compound	space group	system	functional	remark	result
HgF2·H2O	P2_1	-	r2SCAN+rVV10	-	net magnetic moment 0.00 μB/atom
LiFeIr2	Fm-3m	-	r2SCAN	-	net magnetic moment 0.00 μB/atom
Ca3Al2Ge3O12	Ia-3d	Au interstitial (Au_i)	r2SCAN, against HSE06's band edges	-	defect's deepest level, from the nearer band edge 2.00 eV
Pt3Te8	P-3m1	-	r2SCAN	-	formation energy -0.27 eV/atom
CsIn4As3Se2	P-4m2	-	r2SCAN+rVV10	-	volume 30.0 Å³/atom
Mg2SnSiN4	Pc	-	HSE06	-	calculated band gap 3.63 eV
HfZr3C4	Cmmm	-	r2SCAN	-	bulk modulus 235 GPa
Ho3CuGeS7	P6_3	-	HSE06	4f levels left out	calculated band gap 2.78 eV
PdPt4Te8	P-3m1	-	r2SCAN+rVV10	-	net magnetic moment 0.00 μB/atom
InSn4Te2	R-3m	spin-paired calculation	r2SCAN	-	calculated band gap 0.00 eV
Li2MgSiTe3Se	Cm	-	HSE06	-	calculated band gap 2.21 eV
MoReP2	Pmc2_1	-	revTPSS	-	formation energy -0.46 eV/atom
Ba3Pt7Au8	P-62m	-	r2SCAN	-	volume 20.7 Å³/atom
β-brass (CuZn)	-	(110)-oriented surface	the study of adsorption in HSE06+D4 (starting from r2SCAN's structures)	-	adsorption energy of H by HSE06+D4 -0.21 eV; adsorption energy of CO by HSE06+D4 -0.62 eV; adsorption energy of H less that of CO by HSE06+D4 0.41 eV
Ba2Y2Bi3	R-3m	-	r2SCAN+rVV10	-	calculated band gap 0.00 eV
KZr8Ge8Sb4Te4	Cmmm	-	r2SCAN+rVV10	-	formation energy -0.83 eV/atom
Ga5IrSi3O15	P2_1/m	(001)-oriented surface	r2SCAN	-	surface energy 0.58 J/m2
Sb(SO4)F3	P2_13	-	r2SCAN+rVV10	-	mean electron effective mass 0.78 m_e
Ba4Cu3O6(CO3)	Imm2	-	r2SCAN+U	-	density 5.97 g/cm³
GdSc22AlTe12S24	Pmm2	(010)-oriented surface	r2SCAN+rVV10	-	surface energy 0.54 J/m2
CuHgAlTe3	C222_1	-	r2SCAN+rVV10	-	density 6.35 g/cm³; energy above competing phases 9 meV/atom; cohesive energy 3.00 eV/atom
YCuTh2O5S	P4/nmm	-	HSE06	-	calculated least direct gap 2.71 eV; calculated band gap with spin-orbit coupling 2.70 eV
elemental tin (Sn)	P4_32_12	-	r2SCAN+rVV10, with faces that a learned potential relaxed and DFT didn't	-	formation energy of a 5 nm particle, from slabs that a learned potential relaxed and DFT didn't 0.224 eV per atom
HgBeTe2	I-42d	-	a fit to the RPA's screening (on r2SCAN's bands)	-	inverse range of the screening 1.18 Å⁻¹
NaCr4Ru(CO)20(C2HNF2)3(CN)F2	P1	-	r2SCAN+rVV10	-	net magnetic moment 0.06 μB/atom
PaNi5	P6/mmm	(11-21)-oriented surface	r2SCAN	-	work function 4.24 eV
Pb8Tb18CoI18	P-3m1	-	r2SCAN+rVV10	4f moments left out; the magnetic order is undecided	net magnetic moment 0.00 μB/atom
InZr2CS2	P-3m1	-	r2SCAN	-	volume 19.0 Å³/atom
Ti2Re2Rh2AlSi2	I4/mmm	-	r2SCAN	-	bulk modulus 232 GPa
BaIr4Al4	I4/mmm	-	r2SCAN+rVV10	-	density 10.91 g/cm³; cohesive energy 6.16 eV/atom; states at Fermi level 0.26 per eV per atom
ZnIn5Al3SnN10	P1	neutral N vacancy (V_N)	r2SCAN	unsure	change of the net moment by a vacancy 0.00 μB
NaLi5MgTe4	C2/c	-	optB86b-vdW	-	energy above competing phases 28 meV/atom